DFT results

Within r2SCAN, orthorhombic Rh-Ni-Mg-In compound Rh₂Ni₂Mg₃In [Fmmm] (+3% (100) biaxial strain) is found to have a maximum first-shell bond length around rhodium of 2.711 Å and a strain perpendicular to the (100) plane of -2.639 %.